First-principles data

- Li2GaAlO4 [C2221]: DFT (r2SCAN) net spin moment 0.00 μB per atom
- La5CuGe3 [P63/mcm]: DFT (r2SCAN) net spin moment 0.20 μB per atom
- Ba3Pb2Pa2O12 [P4/mmm]: DFT (r2SCAN) net spin moment 0.00 μB per atom
- Cr4Er2Li2O15 [P1]: r2SCAN+U (remark: 4f moments left out; the magnetic order is undecided) net spin moment 0.09 μB per atom
- Zn2BaSb2 [I4/mmm]: DFT (r2SCAN) net spin moment 0.00 μB per atom
- La3AgNiO6 [R-3c]: DFT (r2SCAN) net spin moment 0.00 μB per atom
- NaSbSe2 [R-3m]: r2SCAN+rVV10 net spin moment 0.00 μB per atom
- ZnTe (zinc telluride) [F-43m]: DFT (r2SCAN) net spin moment 0.00 μB per atom